{"formula": "Nb2RuPd5", "sg": "Pbam", "case": "neutral Ru-on-Nb antisite, 32-atom cell, from the pure elements", "xc": "DFT-PBEsol", "formation energy [eV]": 2.80}
{"formula": "ReSTe", "sg": "#2", "case": "sheet, 2 layers", "xc": "HSE06+D3", "energy of cleavage [J m⁻²]": 0.34}
{"formula": "Bi2Pd5Sr", "sg": "#71", "case": "(001) surface, 11.5 Å film", "xc": "mTASK", "DOS within ~0.2 eV of E_F [states/eV per atom]": 0.591}
{"formula": "Ca2Rh3CuSb4", "sg": "P-4m2", "case": "neutral Sb vacancy (site 1 of 3), 30-atom cell", "xc": "DFT-r2SCAN", "DOS within ~0.4 eV of E_F [states/eV per atom]": 0.572}